* MoPd₃Pt₃ (P6₃/m, hexagonal): r²SCAN+rVV10 electronic density of states near the Fermi level (within about 0.4 eV) 0.820 states/eV per atom
* pyrochlore Lu₂O₇Ru₂, lead at the ruthenium position (Pb_Ru), 1 of 8 replaced: r2SCAN electronic density of states near the Fermi level (within about 0.4 eV) 0.184 states/eV per atom, degree of spin polarisation around E_F -97.24 %, net magnetic moment of the simulation cell (spin only) 14 μB, largest on-site spin moment 1.360 μB
* CaY2Te3 (P-3m1), I substituting for Te (next to 3 Ca and 3 Y), 1 in 27: HSE06 electronic density of states near the Fermi level (within about 0.4 eV) 0.333 states/eV per atom
* TaV5C6 (C2/m): HISS electronic density of states near the Fermi level (within about 0.4 eV) 0.391 states/eV per atom
* Al₅RhTi (P4/mmm, tetragonal), neutral titanium-site vacancy (V_Ti), 28-atom supercell: PBEsol electronic density of states near the Fermi level (within about 0.4 eV) 0.372 states/eV per atom
* TaCoAl2 (P4/mmm): HSE06 electronic density of states near the Fermi level (within about 0.4 eV) 0.305 states/eV per atom
* pentamolybdenum trisilicide (C2/c, monoclinic): r2SCAN electronic density of states near the Fermi level (within about 0.4 eV) 0.609 states/eV per atom
* CuIrSc₂ (P4/mmm, tetragonal), neutral scandium-on-iridium antisite defect (Sc_Ir), 32-atom supercell: PBEsol electronic density of states near the Fermi level (within about 0.4 eV) 0.739 states/eV per atom
* ordered Sr₀.₇Ca₀.₃ (C2/m, monoclinic), scandium at the strontium position (Sc_Sr) (site 3 of 4), x_Sc = 14.3%: r2SCAN electronic density of states near the Fermi level (within about 0.4 eV) 1.374 states/eV per atom
* ordered Ba₀.₂₅Ca₀.₇₅Al₂ (R3m, rhombohedral), neutral barium-on-calcium antisite defect (Ba_Ca) (next to 12 Al, 3 Ba and 1 Ca), 48-atom supercell: rVV10 electronic density of states near the Fermi level (within about 0.4 eV) 0.519 states/eV per atom
* ordered Zr₁.₅Ti₁.₅TaSi₄ (Pm, monoclinic): PBEsol electronic density of states near the Fermi level (within about 0.4 eV) 0.473 states/eV per atom
* RuZr₄ (I4/m, tetragonal), neutral zirconium-site vacancy (V_Zr), 25-atom supercell: HSE06 electronic density of states near the Fermi level (within about 0.4 eV) 0.772 states/eV per atom
* zirconium monosulfide (P4/nmm, tetragonal): HISS electronic density of states near the Fermi level (within about 0.4 eV) 0.463 states/eV per atom
* LaOPTi (P4/nmm, tetragonal): HSE12 electronic density of states near the Fermi level (within about 0.4 eV) 0.300 states/eV per atom
* MoRu₅ (Amm2, orthorhombic), tungsten at the molybdenum position (W_Mo), 1 of 6 replaced: HSE06 electronic density of states near the Fermi level (within about 0.4 eV) 0.659 states/eV per atom
* Au₄Ba₅Mg₄ (P1̄, triclinic): LDA electronic density of states near the Fermi level (within about 0.4 eV) 0.721 states/eV per atom
* tetragonal pentavanadium trisilicide: r2SCAN electronic density of states near the Fermi level (within about 0.4 eV) 0.703 states/eV per atom
* Ge₃OY₅ (P6₃/mcm, hexagonal), sulfur at the oxygen position (S_O), 1 of 4 replaced: r²SCAN+rVV10 electronic density of states near the Fermi level (within about 0.4 eV) 0.406 states/eV per atom
* In₅Ir (Pmma, orthorhombic), neutral indium-site vacancy (V_In) (site 3 of 4), 24-atom supercell: r²SCAN+SOC electronic density of states near the Fermi level (within about 0.4 eV) 0.402 states/eV per atom
* Al₅Ru₆W (Cmmm, orthorhombic): optB88-vdW electronic density of states near the Fermi level (within about 0.4 eV) 0.541 states/eV per atom
* Al₃LaNi₂ (P6/mmm, hexagonal): r2SCAN electronic density of states near the Fermi level (within about 0.4 eV) 0.626 states/eV per atom
* SiC (Imm2), neutral Si vacancy (site 3 of 3), 30-atom cell: GFN1-xTB (tight binding) electronic density of states near the Fermi level (within about 0.4 eV) 0.106 states/eV per atom
* FeNi₂ (P6̄2m, hexagonal): HSE06 (remark: doubtful: the cells may be in different spin or electronic states, so their differences needn't come from the stated change) electronic density of states near the Fermi level (within about 0.4 eV) 0.344 states/eV per atom, degree of spin polarisation around E_F -31.45 %, largest on-site spin moment 3.312 μB
* Co₈Ta₃Ti (P4̄m2, tetragonal), zirconium at the tantalum position (Zr_Ta) (next to 12 Co and 4 Ta), 1 of 6 replaced: PBEsol electronic density of states near the Fermi level (within about 0.4 eV) 1.380 states/eV per atom, degree of spin polarisation around E_F -11.20 %, net magnetic moment of the simulation cell (spin only) 4.854 μB, largest on-site spin moment 0.349 μB
* MoFe4Pt (F-43m), neutral Mo vacancy, 24-atom cell: r2SCAN (remark: doubtful) electronic density of states near the Fermi level (within about 0.4 eV) 0.662 states/eV per atom, degree of spin polarisation around E_F -26.49 %, net magnetic moment of the simulation cell (spin only) 37.55 μB, largest on-site spin moment 2.710 μB
* AlC₄RuTi₆ (P6̄m2, hexagonal), tin at the aluminum position (Sn_Al), 1 of 4 replaced: HSE06 electronic density of states near the Fermi level (within about 0.4 eV) 0.286 states/eV per atom
* AgAu₄ (C2/m, monoclinic), cadmium at the gold position (Cd_Au), 1 of 24 replaced: HSE06 electronic density of states near the Fermi level (within about 0.4 eV) 0.226 states/eV per atom
* BaCu2P2 (P4/nmm): PBEsol electronic density of states near the Fermi level (within about 0.4 eV) 0.345 states/eV per atom
* Y2Ni2Ga (Immm), Pt substituting for Ni, 1 in 12: r²SCAN+rVV10 electronic density of states near the Fermi level (within about 0.4 eV) 0.692 states/eV per atom
* ThPo2Br2 (C2/m): r2SCAN (remark: doubtful) electronic density of states near the Fermi level (within about 0.4 eV) 0.172 states/eV per atom
* AuBa₂Ca (P4/mmm, tetragonal), neutral gold-site vacancy (V_Au), 32-atom supercell: HSE06 electronic density of states near the Fermi level (within about 0.4 eV) 0.910 states/eV per atom
* ordered Sn₂.₅Si₀.₅C (Pm, monoclinic): HSE06 electronic density of states near the Fermi level (within about 0.4 eV) 0.200 states/eV per atom